Computed values

According to ωB97M-V/SMD//B3LYP-D4, the aqueous cleavage of the Ge-Si bond of GeHF2-SiH3 (a cluster model of SiGe) by OH⁻ (3 further explicit waters, etchant at 1 mol/L, associative path) (remark: this method missed its lab check; no saddle was found, so a constrained structure stands in for it) has a ΔG of TS2 vs. separated reactants (Ge–Si cleavage, 25 °C) of 81.8 kJ mol⁻¹. According to PBE0-D3(BJ)/SMD//B3LYP-D4, neutral aqueous hydrolysis of SiH3–GeH3 (a cluster mimicking SiGe) at the Si–Ge bond (adduct-free direct route in pure H₂O, 3 explicit waters in addition to the reactants) (remark: this method missed its lab check; in ωB97M-V/SMD it lies below a neighboring minimum, so is no barrier from that side) has a free energy of the second transition state (2 hydrogen transfers) with respect to the isolated reactants at 25 °C of 83.4 kJ mol⁻¹. According to ωB97M-V/SMD//B3LYP-D4, H3PO4-facilitated splitting of the BF2-OSi(OH)3 cluster (borosilicate glass model) at its B-O linkage by a water molecule in aqueous medium (associative pathway, 3 additional explicit waters, etchant concentration 1 mol/L) (remark: this method missed its lab check; in ωB97M-V/SMD it lies below a neighboring minimum, so is no barrier from that side) has a free energy of the second transition state (2 hydrogen transfers) with respect to the isolated reactants at 25 °C of -14.1 kJ mol⁻¹. According to r2SCAN-D4/SMD//B3LYP-D4, borosilicate glass B-O scission by HF (aqueous, cluster model B(OH)F-OSi(OH)3) (associative pathway, 3 additional explicit waters, etchant concentration 1 mol/L) (remark: this method missed its lab check; in ωB97M-V/SMD it lies below a neighboring minimum, so is no barrier from that side) has a ΔG of TS2 vs. separated reactants (H transfer, 25 °C) of -1.5 kJ mol⁻¹. At the DLPNO-CCSD(T)/CBS//B3LYP-D4 plus ωB97M-V/SMD solvation level, the aqueous cleavage of the Si-N bond of Si(NH2)3-NHCH3 (a cluster model of SiCN) by OH⁻ (3 further explicit waters, etchant at 1 mol/L, associative path) (remark: this method missed its lab check; in ωB97M-V/SMD it lies below a neighboring minimum, so is no barrier from that side) shows a ΔG of TS2 vs. separated reactants (H transfer, 25 °C) of 43.3 kJ mol⁻¹ and a G(TS3, Si-N breaking) − ΣG(isolated reactants) at 25 °C of 22.9 kJ mol⁻¹. According to ωB97M-V/C-PCM//B3LYP-D4, Si-O hydrolysis aided by H2NCH2CH2NH2 (aqueous, SiO2 modeled as the cluster Si(OSiH3)2(OH)-OSiH3) (associative pathway, 3 additional explicit waters, etchant concentration 1 mol/L) (remark: this method missed its lab check; in ωB97M-V/SMD it lies below a neighboring minimum, so is no barrier from that side) has a ΔG of TS2 vs. separated reactants (H transfer, 25 °C) of 34.0 kJ mol⁻¹. According to ωB97M-V/SMD//B3LYP-D4, aqueous-phase Ge–O bond cleavage by H2O in the Ge(OH)3-OSiH3 model cluster for the oxide of SiGe (+3 explicit H2O, pure H2O, associative) (remark: this method missed its lab check; in ωB97M-V/SMD it lies below a neighboring minimum, so is no barrier from that side) has a free energy of the second transition state (2 hydrogen transfers) with respect to the isolated reactants at 25 °C of 48.6 kJ mol⁻¹, a ΔG(TS3, H transfer) vs. separated reactants at 25 °C of 46.4 kJ mol⁻¹ and a ΔG‡ of TS4 (Ge–O bond scission) measured from the separated reactants at 25 °C of 41.5 kJ mol⁻¹. According to ωB97M-V/SMD//B3LYP-D4, the cleavage of the Si–Ge bond by aqueous HF2⁻ in the SiH(GeH3)(SiH3)-GeH3 cluster model of SiGe (associative pathway, 3 additional explicit waters, etchant concentration 1 mol/L) (remark: this method missed its lab check; no saddle was found, so a constrained structure stands in for it) has a ΔG of TS2 vs. separated reactants (Si–Ge cleavage, 25 °C) of 89.4 kJ mol⁻¹.